First-principles data

DFT-PBEsol predicts that Cl migration along a Σ3 [1-10](111) symmetric tilt boundary of bcc-Mo (remark: the same calculation in r2SCAN missed its lab check) has a segregation energy, E_seg, with respect to the most stable bulk site in Mo (negative for attraction) of -1.72 eV.